Computed values

r²SCAN+U run on Ni(ClO3)2 (P21, no. 4) finished: formation energy = -0.28 eV per atom
r2SCAN meta-GGA run on NiTaN2 (C2/m, no. 12) finished: formation energy = -0.64 eV per atom
r2SCAN meta-GGA run on Y5Bi2O6F9 (Cm, no. 8) finished: formation energy = -3.64 eV per atom
r2SCAN meta-GGA run on AgPtRhO4 (P2/m) finished: formation energy = -0.62 eV per atom